We ran DFT (r2SCAN) on InGa4P4Sb [#160] (applied [11-20]–[1-100] shear of +2.25%) (remark: doubtful: the gap is so narrow that the bands may be crossed or inverted) and found that its calculated band gap is 0.09 eV. We ran hybrid DFT (HSE06) on BaAg2Al [R-3m] (on the lattice of BaCu2Al) and found that its calculated band gap is 0.00 eV. When Cd5ZnS5Te [#8] is calculated with DFT (r2SCAN), the E_f is -0.68 eV/atom. We ran DFT-LDA on Ga2CS [#122] (under biaxial strain of -1.2% in the (100) plane) and found that its elastic strain energy is 2.717 meV atom⁻¹ and its average in-plane normal stress (+ tensile, − compressive) is -2.298 GPa. When Mg3Y3PdSi2 [#189] is calculated with DFT (r2SCAN), the crystallographic density D_x is 4.311 g/cc, the average nearest-neighbor distance is 2.858 Å, the unit-cell parameter a is 7.251 Å, the unit cell dimension c is 4.248 Å and the Pd-site bond length averaged over the 9 nearest neighbours is 2.846 Å. We ran DFT (PBEsol) on Au5Ni [P4/mmm] and found that its elastic stiffness c33 is 195.3 GPa, its elastic stiffness c44 is 50.28 GPa, its ν_H is 0.419, its aggregate compressional wave velocity V_P is 3.490 km/s, its transverse sound velocity v_t of the polycrystalline aggregate is 1.299 km/s and its θ_D from the mean sound velocity is 174.7 K. When Hg2CuTi-type Ti2CoGa is calculated with DFT (PBEsol) (remark: without LO-TO splitting), the highest Γ-point phonon frequency is 278 cm-1. When CaZnSi [#12] (same cell size and shape as CaZnAl) is calculated with DFT (PBEsol), the dimensionless electron–phonon coupling λ_el-ph is 0.384 and the electron mean free path at 300 K is 7.358 nm. When Ba10LaEu [I4/mmm] is calculated with MACE-MPA-0 (machine-learned potential), the bulk modulus is 13 GPa. When LaCu4Pd [F-43m] is calculated with DFT-LDA, the atomic volume is 14.4 Å^3/atom. When ScCo2Ag [#123] is calculated with DFT (PBEsol), the near-Fermi-level density of states (DOS, window half-width ≈ 0.2 eV) is 0.990 states/eV per atom, the Fermi-surface average of v_F is 2.273 10⁵ m/s, the spin polarisation of the electronic states near the Fermi level is -84.85 %, the isotropic shear modulus μ (Hill approximation) is 69.34 GPa, the E_Hill is 180.1 GPa and the elastic stiffness c11 is 218.8 GPa. We ran DFT-LDA on CsRb2Au3 [#123] (remark: doubtful) and found that its electron effective mass is 0.23 m_0.